Computed values

1. MoSeTe (R3m): DFT (LDA) mh* (harmonic average over directions) 1.109 mₑ
2. NaLiAsPN4 (I-4), +0.75% uniaxial strain along [001]: DFT-PBEsol (remark: doubtful) mh* (harmonic average over directions) 1.394 mₑ
3. cubic strontium difluoride: PBE+D3(BJ) (remark: doubtful) mh* (harmonic average over directions) 2.264 mₑ
4. GeSiO4 (C2): DFT (LDA) mh* (harmonic average over directions) 4.517 mₑ
5. Sc2GaN3 (P-3m1): DFT-PBEsol mh* (harmonic average over directions) 0.643 mₑ
6. Sc4AlN5 (Immm): r²SCAN+rVV10 mh* (harmonic average over directions) 0.382 mₑ
7. ditantalum pentoxide (Pbam), +2.4% biaxial strain in the (010) plane: DFT (LDA) (remark: doubtful) mh* (harmonic average over directions) 5.438 mₑ
8. InAlN2 (P3m1): DFT-r2SCAN mh* (harmonic average over directions) 0.546 mₑ
9. calcite-type GaBO3 (R-3c): DFT-PBE (remark: doubtful) mh* (harmonic average over directions) 1.401 mₑ
10. Lu3AsSe3 (R3m): revPBE mh* (harmonic average over directions) 0.467 mₑ
11. Ga5Al2PAs6 (R3m): RPBE mh* (harmonic average over directions) 0.161 mₑ
12. GaAl2P3 (Imm2): DFT-PBEsol mh* (harmonic average over directions) 0.299 mₑ
13. AgCuCl2 (P3m1), +3.6% biaxial strain in the (0001) plane, other dimensions held: AM05 mh* (harmonic average over directions) 1.199 mₑ, total energy per atom referenced to zero strain 11.93 meV per atom, direction-averaged in-plane stress σip (positive for tension) 2.210 GPa
14. Na4GeO3 (Cc): DFT-r2SCAN mh* (harmonic average over directions) 1.859 mₑ
15. GaAl2BN4 (Pmm2): DFT-PBEsol mh* (harmonic average over directions) 0.700 mₑ, Voigt–Reuss–Hill shear modulus 136.2 GPa, Young's modulus E in the Hill approximation 340.7 GPa, Hill-averaged Poisson ratio 0.251, HV (empirical estimate) 20.57 GPa
16. SnPt2S6 (P-31m), +2% biaxial strain in the (0001) plane: DFT (LDA) mh* (harmonic average over directions) 0.627 mₑ
17. Al2PAs (R3m): DFT-PBE mh* (harmonic average over directions) 0.275 mₑ
18. Hf3ZrO8 (P1): optB88-vdW (remark: doubtful) mh* (harmonic average over directions) 2.453 mₑ
19. Li4BaN2 (I41/amd): DFT-PBEsol mh* (harmonic average over directions) 1.935 mₑ
20. Ga2Al2AsSb3 (R3m): DFT-r2SCAN mh* (harmonic average over directions) 0.137 mₑ
21. SnGeO4 (P21/c), +1% biaxial strain in the (001) plane, other dimensions held: DFT-PBE mh* (harmonic average over directions) 1.563 mₑ, total energy per atom referenced to zero strain 2.306 meV per atom, direction-averaged in-plane stress σip (positive for tension) 3.716 GPa
22. PbSnF2Br2 (P4mm), on the lattice of PbSnF2Cl2: DFT-PBEsol mh* (harmonic average over directions) 1.417 mₑ
23. CaCdHg6S8 (P-42m), at 4 GPa: DFT-PBE mh* (harmonic average over directions) 0.170 mₑ
24. Ba2ZrTiO6 (P4/mmm), +0.5% uniaxial strain along [001]: DFT-PBEsol (remark: doubtful) mh* (harmonic average over directions) 1.160 mₑ